## hexagonal ditungsten nitride (W2N) in P63/mmc, no. 194
r²SCAN results
formation energy per atom: -0.2 eV/atom
experiment: W2N (face-centred cubic, Fm-3m): formation enthalpy -17.2 kcal/mol

## orthorhombic Sr5Ag2O8 in Immm, no. 71
r²SCAN results
formation energy per atom: -2.1 eV/atom

## monoclinic Cu2CdSiSeS3 in Cm, no. 8
r²SCAN results
formation energy per atom: -0.6 eV/atom

## InGeSe in R-3m
r²SCAN+rVV10 results
formation energy per atom: -0.4 eV/atom

## monoclinic KSrAg2Te4 in Cc, no. 9
HSE06 results
formation energy per atom: -0.8 eV/atom

## Li2TiTeO6 in Pnn2
HSE06 results
formation energy per atom: -2.1 eV/atom

## cubic Fe2CoGa in F-43m, no. 216
OFR2 results
formation energy per atom: -0.1 eV/atom

## monoclinic BaBi2O4 in C2/m, no. 12
r²SCAN+rVV10 results
formation energy per atom: -1.9 eV/atom

## CaMg5Sb4 in P-3m1
r²SCAN+rVV10 results
formation energy per atom: -0.7 eV/atom

## tetragonal GaSn2Bi in I-42d, no. 122
r²SCAN results
formation energy per atom: 0.0 eV/atom

## monoclinic Cu2ZnSiSe3S in Cm, no. 8
HSE06 results
formation energy per atom: -0.6 eV/atom

## tetragonal Mg2ZrSn in P4/mmm, no. 123
r²SCAN results
formation energy per atom: -0.3 eV/atom

## orthorhombic (CH3NH3)2ZnBr4 in Cmce, no. 64
HSE06+D3 results
formation energy per atom: -0.5 eV/atom

## SrGeO3 in Pm-3m
PBE0 results
formation energy per atom: -2.3 eV/atom

## Yb2Cr2C3 in C2/m
r²SCAN results
formation energy per atom: -0.3 eV/atom

## Cu2MnAl-type Mn2CoAl
r²SCAN results
formation energy per atom: -0.3 eV/atom

## tetragonal dihafnium nitride (Hf2N) in P42/mnm, no. 136
r²SCAN results
formation energy per atom: -1.4 eV/atom

## tetragonal YMg12 in I4/mmm, no. 139
r²SCAN results
formation energy per atom: 0.0 eV/atom

## orthorhombic Nd3AlGe3 in Cmcm, no. 63
r²SCAN results
formation energy per atom: -0.8 eV/atom

## tetragonal Zr2TlIn in P4/mmm, no. 123
r²SCAN results
formation energy per atom: -0.3 eV/atom

## orthorhombic AgAlTeS in I212121, no. 24
r²SCAN results
formation energy per atom: -0.6 eV/atom

## orthorhombic tricalcium divanadate (Ca3V2O8) in Cmce, no. 64
HSE06 results
formation energy per atom: -2.9 eV/atom
experiment: Ca3V2O8 (R3c): formation enthalpy -3782.5 kJ/mol (298 K)

## tetragonal TiNbN2 in P4/mmm, no. 123
r²SCAN results
formation energy per atom: -1.5 eV/atom

## tetragonal Pr2Zn7Al in P-4m2, no. 115
PBEsol results
formation energy per atom: -0.3 eV/atom